DFT results

[DFT (r2SCAN)] CsCl-type RuAl(110) / 6 atomic planes of rock-salt TiN(001) / CsCl-type RuAl(110) junction, written from the bottom layer up, lattice-matched with 7:10:7 surface cells, strains up to 0.9%, close-packed rows misoriented by 9° at the lower interface and 9° at the upper (remark: an idealized interface): net Bader charge per unit area on the bottom RuAl layer = -1.5 e/nm², electrons lost per unit area by the TiN (Bader analysis, negative if gained) = 2.9 e/nm², net Bader charge per unit area of the upper RuAl = -1.5 e/nm²